Q: What does r2SCAN on r2SCAN+rVV10 geometries give for nitrogen-doped γ-InSe, R3m, with N substituting for 2% of the Se atoms (3.4×10²⁰ /cm³) (bulk van der Waals crystal, ordered neutral dopants on the site next to 3 In in the layer's lower half along z, lattice fixed at undoped-host r2SCAN+rVV10 values, 3m site, without spin-orbit coupling) (remark: not checked against measurements)?
A: The calculated band gap of the undoped host is 0.821 eV.

Q: What does HSE06 on r2SCAN geometries give for heavily doped InGaZnO<sub>4</sub> (R3m) in which 3.1×10²¹ lead atoms per cm³ replace 25% of the indium atoms (crystal with separate Ga and Zn layers, neutral dopants in a periodic supercell, undoped r2SCAN lattice parameters, without SOC) (remark: not checked against measurements)?
A: The calculated band gap of the undoped host is 2.996 eV.